Simulation summary

When La2Pd3AgGa4 (P-4m2) is calculated with r2SCAN, the absorption cross section per particle volume (C_abs/V) for a small sphere immersed in water, 400 to 700 nm is 30 μm²/μm³ and the absorption cross section per particle volume (C_abs/V) for a small sphere immersed in water, 700 to 1350 nm is 4.8 μm²/μm³.
We ran r2SCAN on Y₂RhAuGa₄ (#38) and found that its absorption cross section per particle volume (C_abs/V) for a small sphere immersed in water, 400 to 700 nm is 15 μm²/μm³ and its absorption cross section per particle volume (C_abs/V) for a small sphere immersed in water, 700 to 1350 nm is 5.6 μm²/μm³.
We ran r2SCAN on Sc₄IrAg (#216) and found that its absorption cross section per particle volume (C_abs/V) for a small sphere immersed in water, 400 to 700 nm is 17 μm²/μm³ and its absorption cross section per particle volume (C_abs/V) for a small sphere immersed in water, 700 to 1350 nm is 4.9 μm²/μm³.
We ran r²SCAN+rVV10 on Ni₅SiS₂ (#139) and found that its absorption cross section per particle volume (C_abs/V) for a small sphere immersed in water, 400 to 700 nm is 20 μm²/μm³ and its absorption cross section per particle volume (C_abs/V) for a small sphere immersed in water, 700 to 1350 nm is 3.8 μm²/μm³.
We ran r2SCAN on Pt₅AgZn₄ (#123) and found that its absorption cross section per particle volume (C_abs/V) for a small sphere immersed in water, 400 to 700 nm is 20 μm²/μm³ and its absorption cross section per particle volume (C_abs/V) for a small sphere immersed in water, 700 to 1350 nm is 5.5 μm²/μm³.
When BaCu5As3 (Cmcm) is calculated with r2SCAN, the absorption cross section per particle volume (C_abs/V) for a small sphere immersed in water, 400 to 700 nm is 12 μm²/μm³ and the absorption cross section per particle volume (C_abs/V) for a small sphere immersed in water, 700 to 1350 nm is 10 μm²/μm³.
We ran r2SCAN on LaMg₃In₄ (#123) and found that its absorption cross section per particle volume (C_abs/V) for a small sphere immersed in water, 400 to 700 nm is 12 μm²/μm³ and its absorption cross section per particle volume (C_abs/V) for a small sphere immersed in water, 700 to 1350 nm is 2.4 μm²/μm³.
We ran r2SCAN on BaIr₃Sn₂ (#191) and found that its absorption cross section per particle volume (C_abs/V) for a small sphere immersed in water, 400 to 700 nm is 23 μm²/μm³ and its absorption cross section per particle volume (C_abs/V) for a small sphere immersed in water, 700 to 1350 nm is 5.1 μm²/μm³.
We ran r²SCAN+rVV10 on Ba₂PtAs₂ (#12) and found that its absorption cross section per particle volume (C_abs/V) for a small sphere immersed in water, 400 to 700 nm is 16 μm²/μm³ and its absorption cross section per particle volume (C_abs/V) for a small sphere immersed in water, 700 to 1350 nm is 6.5 μm²/μm³.
When SrPt₂GaGe (#129) is calculated with r2SCAN, the absorption cross section per particle volume (C_abs/V) for a small sphere immersed in water, 400 to 700 nm is 29 μm²/μm³ and the absorption cross section per particle volume (C_abs/V) for a small sphere immersed in water, 700 to 1350 nm is 5.7 μm²/μm³.
We ran r2SCAN on NiAsSe (#29) and found that its absorption cross section per particle volume (C_abs/V) for a small sphere immersed in water, 400 to 700 nm is 10 μm²/μm³ and its absorption cross section per particle volume (C_abs/V) for a small sphere immersed in water, 700 to 1350 nm is 5.8 μm²/μm³.
When WSi (#198) is calculated with r2SCAN, the absorption cross section per particle volume (C_abs/V) for a small sphere immersed in water, 400 to 700 nm is 11 μm²/μm³ and the absorption cross section per particle volume (C_abs/V) for a small sphere immersed in water, 700 to 1350 nm is 7.8 μm²/μm³.
We ran r2SCAN on Sc₂BiSe (#160) and found that its absorption cross section per particle volume (C_abs/V) for a small sphere immersed in water, 400 to 700 nm is 16 μm²/μm³ and its absorption cross section per particle volume (C_abs/V) for a small sphere immersed in water, 700 to 1350 nm is 5.1 μm²/μm³.
When Zr₃NiIr₂Zn₂In (#38) is calculated with r2SCAN, the absorption cross section per particle volume (C_abs/V) for a small sphere immersed in water, 400 to 700 nm is 13 μm²/μm³ and the absorption cross section per particle volume (C_abs/V) for a small sphere immersed in water, 700 to 1350 nm is 5.6 μm²/μm³.
We ran r2SCAN on Sc₂Zn₆Si₃ (#189) and found that its absorption cross section per particle volume (C_abs/V) for a small sphere immersed in water, 400 to 700 nm is 9.4 μm²/μm³ and its absorption cross section per particle volume (C_abs/V) for a small sphere immersed in water, 700 to 1350 nm is 2.7 μm²/μm³.
We ran r2SCAN on Ca3Pt3In (Cmcm) and found that its absorption cross section per particle volume (C_abs/V) for a small sphere immersed in water, 400 to 700 nm is 27 μm²/μm³ and its absorption cross section per particle volume (C_abs/V) for a small sphere immersed in water, 700 to 1350 nm is 6.8 μm²/μm³.
When BaLaPt₁₀ (#47) is calculated with r2SCAN, the absorption cross section per particle volume (C_abs/V) for a small sphere immersed in water, 400 to 700 nm is 14 μm²/μm³ and the absorption cross section per particle volume (C_abs/V) for a small sphere immersed in water, 700 to 1350 nm is 4.1 μm²/μm³.
We ran r²SCAN+rVV10 on Y4RhTe2S (P2/m) and found that its absorption cross section per particle volume (C_abs/V) for a small sphere immersed in water, 400 to 700 nm is 12 μm²/μm³ and its absorption cross section per particle volume (C_abs/V) for a small sphere immersed in water, 700 to 1350 nm is 13 μm²/μm³.
When CaMg₅In₆ (#71) is calculated with r2SCAN, the absorption cross section per particle volume (C_abs/V) for a small sphere immersed in water, 400 to 700 nm is 9.8 μm²/μm³ and the absorption cross section per particle volume (C_abs/V) for a small sphere immersed in water, 700 to 1350 nm is 2.4 μm²/μm³.
When Ca₄Tl₃Sn (#123) is calculated with r2SCAN, the absorption cross section per particle volume (C_abs/V) for a small sphere immersed in water, 400 to 700 nm is 33 μm²/μm³ and the absorption cross section per particle volume (C_abs/V) for a small sphere immersed in water, 700 to 1350 nm is 3.4 μm²/μm³.
When ordered Sr₀.₅Ca₀.₅Au (#123) is calculated with r2SCAN, the absorption cross section per particle volume (C_abs/V) for a small sphere immersed in water, 400 to 700 nm is 35 μm²/μm³ and the absorption cross section per particle volume (C_abs/V) for a small sphere immersed in water, 700 to 1350 nm is 7.5 μm²/μm³.
We ran r2SCAN on SrLaAuZn (#99) and found that its absorption cross section per particle volume (C_abs/V) for a small sphere immersed in water, 400 to 700 nm is 35 μm²/μm³ and its absorption cross section per particle volume (C_abs/V) for a small sphere immersed in water, 700 to 1350 nm is 5.9 μm²/μm³.
When Sr₂AgIn₈ (#123) is calculated with r2SCAN, the absorption cross section per particle volume (C_abs/V) for a small sphere immersed in water, 400 to 700 nm is 12 μm²/μm³ and the absorption cross section per particle volume (C_abs/V) for a small sphere immersed in water, 700 to 1350 nm is 2.4 μm²/μm³.
When Ba3Pt2 (P-3m1) is calculated with r2SCAN, the absorption cross section per particle volume (C_abs/V) for a small sphere immersed in water, 400 to 700 nm is 15 μm²/μm³ and the absorption cross section per particle volume (C_abs/V) for a small sphere immersed in water, 700 to 1350 nm is 13 μm²/μm³.